Computed values

* NiAg (space group R-3m, No. 166): EAM (force field) (remark: without LO-TO splitting) ω_max(Γ) 225 cm^-1
* Nd2Au2GaBi (space group P-6m2, No. 187): PET-OMat-S (machine-learned potential) (remark: without LO-TO splitting) ω_max(Γ) 157 cm^-1
* CrFe2 (space group Fmmm): DFT-r2SCAN net magnetization 0.00 μ_B/atom
* Sc2InGaO6 (space group P-3m1, No. 164), +0.8% isotropic strain within the (0001) plane: rev-vdW-DF2 average electron effective mass 0.29 mₑ